Simulation summary

Task: estimate the rev-vdW-DF2//r2SCAN+rVV10 result for the ligand transfer F* + CH3COOH → CH3COO* + HF, which hands CH3COO to a top Si atom (originally bonded to 3 O and 1 F) on α-cristobalite SiO₂(101) with 4.9 F atoms per nm² (1.63 nm² slab cell) (remark: not checked against measurements).
Answer: binding energy of the reactant on the surface before reaction (negative if bound) -0.42 eV, overall reaction energy, separated reactants to separated products 0.49 eV, ΔE_rxn (separated reactants → adsorbed products, before desorption) 0.03 eV and ΔE_des of the gaseous product 0.46 eV

Task: estimate the rev-vdW-DF2//r2SCAN+rVV10 result for HBr on unpassivated amorphous HfO₂ (coverage 0.84 per nm², reacted: split into Br (on Hf) and H (on O), 1 Br-H bond opened) (remark: not checked against measurements; one small patch, and a learned potential made the glass; other products may be lower).
Answer: reactive adsorption energy relative to the gas-phase molecule (negative = exothermic) -2.44 eV

Q: What does HSE06 ΔSCF on r2SCAN+rVV10 geometries give for a surface Zr atom (bonded to 6 O, and to O of the adsorbate; 1.4 Å below the adsorbate-free surface's top heavy atom) beside adsorbed atomic O on bare (1̄11) surface of monoclinic ZrO₂ (0.75 nm⁻² coverage) (remark: its lab check passed, but had no case like this; its calibration, in a metal, may not carry over; less sure for a transition metal in a compound)?
A: The EB(Zr 3d5/2) (adsorbate-free surface E_vac = 0, calibrated to one experimental line) is 187.03 eV.

Task: estimate the HSE06 on r2SCAN geometries result for a Ga atom (bonded to 5 O; 3.51 Å from the defect) at an O vacancy (charge +2; the missing O was bonded to 2 Ga and 1 Zn; nearest metals Ga at 1.8 Å, Zn at 1.9 Å, Ga at 2.7 Å, Ga at 2.7 Å and Ga at 3.4 Å) in a-In–Ga–Zn–O with cation ratio In:Ga:Zn = 2:1:1 (remark: such values missed their lab check; a learned potential made the glass).
Answer: ⁷¹Ga quadrupolar coupling constant C_Q 9.3 MHz

Q: What does r2SCAN+rVV10 give for the band of the antisymmetric Si-C stretch of C bonded to four Si (mixed with the Si-Cl stretch of Cl bonded to Si; the lower in wavenumber of 2 such; one mode per cell) at the reacting site after the step SiH2Cl2(g) → SiH2Cl* + Cl* (at the two atoms of one dimer (bare Si and bare C)) on otherwise hydrogen-saturated 2×1 silicon (001) surface (2.4 nm² per periodic cell) (remark: not checked against measurements; the product may have lower forms)?
A: The out-of-plane IR intensity per cell is 37 km/mol.

Q: What does rev-vdW-DF2 give for the reaction AlH₃Br* → AlH₂Br* + H* on Al-terminated D023-ZrAl₃(110)?
A: The length of the breaking Al-H bond in the transition state is 2.56 angstrom, the transition-state imaginary-mode wavenumber with immobile slab atoms, sign dropped is 139 cm-1, the transition-state net Bader charge of the adsorbate is -1.88 e and the ΔE_ZPE‡ for the forward reaction is -0.03 eV.

Task: estimate the r2SCAN+rVV10//rev-vdW-DF2 result for the reaction NH* + O* → OH* + N* on Rh(100) (remark: the same calculation in rev-vdW-DF2 missed its lab check).
Answer: E_act vs. separately adsorbed reactants 1.23 eV

Task: estimate the harmonic transition-state theory on rev-vdW-DF2 result for the reaction Ru(Me-amd)2(CO)2* → Ru(Me-amd)(CO)2* + Me-amd* on Al-terminated RuAl(100) precovered with 2.5 CH3 per nm² (1.61 nm² cell, Me-amd: N,N'-dimethylacetamidinate) (remark: this method missed its lab check on clean surfaces' barriers; the barrier may be far too high, as the path may not begin at the reactant's lowest pose; DFT didn't follow the whole path; may be too fast, as any rise to the separated fragments isn't counted).
Answer: log10 of the rate constant of the forward reaction in s⁻¹ at 200 °C 5.5, log10 of the rate constant of the forward reaction in s⁻¹ at 300 °C 7.1 and log10 of the rate constant of the forward reaction in s⁻¹ at 400 °C 8.2

Q: What does HSE06 on r2SCAN geometries give for a Zn atom (bonded to 4 O; 3.52 Å from the defect) at interstitial H (charge +1; as a hydroxyl; nearest metals Ga at 2.5 Å, Zn at 2.5 Å, Zn at 2.8 Å, Ga at 3.0 Å and Zn at 3.3 Å) in non-crystalline Ga-Zn oxide of metal composition Ga:Zn = 1:2 (remark: such values missed their lab check; a learned potential made the glass; includes a lasting rearrangement of the glass)?
A: The ⁶⁷Zn quadrupole coupling C_Q (eQV_zz/h) is 33.8 MHz.

Task: estimate the RPBE on rescaled rev-vdW-DF2 geometries result for stepped Mo(321) with one Mo atom at a depth of 4.0 Å replaced by Pd (remark: the same calculation in rev-vdW-DF2 missed its lab check on pure metals).
Answer: ΔE_sub (Pd from Pd(s), Mo to Mo(s)) 0.84 eV

Q: What does DFT-r2SCAN give for the Ta-C pair (Ta on Ru's site and interstitial C) in hexagonal Ru in P6₃/mmc, No. 194 (separated by 3.60 Å, 2 host atoms adjacent to both, 6 Ru around C, 96-site supercell)?
A: The shortest carbon-ruthenium distance is 1.99 angstrom.

Q: What does rev-vdW-DF2 give for N(CH3)2 adsorbed on Ni/Si-terminated NiSi(010) (axes b < a < c) (remark: this method missed its lab check)?
A: The reaction energy to form it from the gases CH₄, NH₃ and H₂ is 0.68 eV.

Task: estimate the r2SCAN with HSE06 band edges result for Mn at an interstitial site in rutile GeO₂ (remark: a lower state may be missing; an unsure finite-size correction).
Answer: zero-phonon energy for hole capture at a centre of charge +2 2.49 eV, dFC (hole capture, initial charge state +2) 1.24 eV, average phonon energy ⟨ħω⟩ for hole trapping at a defect of charge +2 77 meV, lower-bound Huang-Rhys factor for capture of a hole by the defect with charge +2 16.1, crossing-point barrier for nonradiative multiphonon hole capture by the center in charge state +2 0.32 eV and PL FWHM (300 K, hole capture, initial charge +2) 0.77 eV

Task: estimate the HSE06 on r2SCAN geometries result for a Zn atom (neighbours O at 1.93, 1.95, 2.08, 2.20 and 2.39 Å; nearest metal Zn at 2.95 Å; 2.58 Å from the defect) at interstitial H (charge +1; as a hydroxyl; nearest metals Zn at 2.6 Å, Ga at 2.8 Å, In at 2.8 Å, In at 2.8 Å and Ga at 2.9 Å) in a-In–Ga–Zn–O with cation ratio In:Ga:Zn = 2:1:3 (remark: such values missed their lab check; a learned potential made the glass; includes a lasting rearrangement of the glass; the sign means little, as η is near 1).
Answer: ⁶⁷Zn quadrupole coupling C_Q (eQV_zz/h) -21.8 MHz and ηQ 0.91

Q: What does LAK on r2SCAN geometries give for an O atom (bonded to 2 In and 2 Zn at 2.05 to 2.16 Å) in amorphous In-Ga-Zn oxide (In:Ga:Zn = 2:1:2) (defect-free, quenched sample 7) (remark: such values missed their lab check; a learned potential made the glass; the sign means little, as η is near 1)?
A: The C_Q(¹⁷O) is -2.24 MHz.

Q: What does r2SCAN on HSE06 geometries give for a La-for-Zr substitution complexed with H at an interstitial site in hafnium zirconium oxide (HfZrO₄) in Pc, No. 7 (polar orthorhombic phase, Hf and Zr in alternate (001) planes, charge +1, spin 1/2, about C1 symmetry, nucleus: Zr with 7 O at 2.02 to 2.27 Å, 2.12 Å from the atom with the most spin) (remark: a lower, rearranged state exists)?
A: The quadrupole interaction constant eQV_zz/h for zirconium-91 is 36.8 MHz and the Voronoi spin population of the atom is -0.012 electrons.

Task: estimate the r2SCAN+rVV10//rev-vdW-DF2 result for N2O adsorbed on Ir(111) precovered with 7.8 Cl per nm² (1.03 nm² cell) (remark: the same calculation in rev-vdW-DF2 missed its lab check on clean surfaces; the search may have missed a lower arrangement of the layer; it binds differently on the clean surface).
Answer: weakening of adsorption relative to the clean surface (positive if weaker) 0.52 eV

Q: What does RPBE on r2SCAN+rVV10 geometries give for a shorted capacitor of polar (Pca21) Hf0.5Zr0.5O2 (111) between Ru(0001) electrodes (6 cation planes thick, ordered alloy, hcp Ru strained to fit the film, abrupt single-domain model, polarization counted from cubic fluorite, with Nb in place of the metal of the electrode's first plane at its top interface, polarized toward the top interface) (remark: not checked against measurements; the film became distorted at an interface)?
A: The top-interface electron barrier change from the unmodified interface is -0.73 eV.

Task: estimate the harmonic transition-state theory on optB88-vdW//rev-vdW-DF2 result for the reaction Ni(iPr-dad)2* → Ni(iPr-dad)* + iPr-dad* on Ni(111) (iPr-dad: 1,4-diisopropyl-1,4-diazabutadiene) (remark: the same calculation in rev-vdW-DF2 missed its lab check on barriers; the barrier may be far too high, as the path may not begin at the reactant's lowest pose; DFT didn't follow the whole path).
Answer: log10 of the rate constant of the forward reaction in s⁻¹ at 200 °C -2.6, log10 of the rate constant of the forward reaction in s⁻¹ at 300 °C 0.4, log10 of the rate constant of the forward reaction in s⁻¹ at 400 °C 2.6, log10 of the backward rate constant in site⁻¹ s⁻¹ at 300 °C and unit coverages -7.4 and log10 of the reaction probability per incident gas molecule at 300 °C 0.0

Q: What does DFT-HSE06 give for a substitutional chlorine impurity (Cl_O) in low-density (5.53 g cm⁻³) amorphous InGaZnO₄ (in place of an O atom that had two Ga neighbors at 1.81 and 1.90 Å and one In neighbor at 2.14 Å) (remark: a learned potential made the glass; not checked against measurements; one site in one model)?
A: The energy change on filling the oxygen vacancy from ½Cl₂ (charge 0 before and +1 after, Fermi level at the conduction band edge, negative if favourable) is -1.70 eV and the energy change on filling the oxygen vacancy from ½Cl₂ (charge +2 before and +1 after, Fermi level at the conduction band edge, negative if favourable) is -1.41 eV.

Task: estimate the HSE06 ΔSCF on r2SCAN geometries result for a C-on-Si antisite defect complexed with a vanadium-for-Si substitution in 4H-SiC (4H polytype, charge +1, on the Si site with 4 C at 1.88 to 1.89 Å and the Si site with 4 C at 1.89 to 1.90 Å, atom: C with 4 C at 1.66 to 1.67 Å, part of the defect) (remark: such values missed their lab check).
Answer: C 1s XPS chemical shift vs. the mean of all carbon sites in the defect-free crystal 3.89 eV

Q: What does rev-vdW-DF2 give for an ordered monolayer of the carboxylic acid C13H23F3O2 (R-COOH → RCOO* + ½ H2, R = 12,12,12-trifluorododecyl) on bare Co(0001) (3.81 molecules per nm², 1 per cell) (remark: not checked against measurements)?
A: The reaction energy per molecule relative to the uncoated surface and gas-phase molecules (negative = favorable) is -1.93 eV, the SAM formation energy per area vs the unfunctionalized surface and gas-phase precursor (favorable when negative) is -7.4 eV/nm² and the work function of the bare surface is 5.22 eV.

Task: estimate the r2SCAN molecular dynamics result for a recoiling W atom in tungsten selenide (WSe₂) (2H, bonded to 6 Se, 150-atom periodic cell, 0 K, lattice optimised with r2SCAN+rVV10, four-index PKA direction [-0.32 1 -0.68 -0.47], 16° from the closest bond, path 0.7 Å from the Se atom lying 2.4 Å ahead, ER = 29.7 eV (single run)).
Answer: number of surviving Se vacancies 0.00, number of surviving W vacancies 0.00, final count of defect atoms (interstitials + shifted atoms + antisites) 2, number of same-species replacements 0.00 and final distance of the primary recoil atom from its original lattice site 3.4 angstrom

Q: What does PBEsol on r2SCAN geometries give for Cr on Si's site in Ti5Si3 in P63/mcm (rich limits set by the pure elements or spontaneous vacancies, ignoring other compounds) (remark: not checked against measurements)?
A: The solution energy of Cr under Ti-rich conditions, relative to bulk Cr is 0.98 eV and the solution energy of Cr under Si-rich conditions, relative to bulk Cr is 3.22 eV.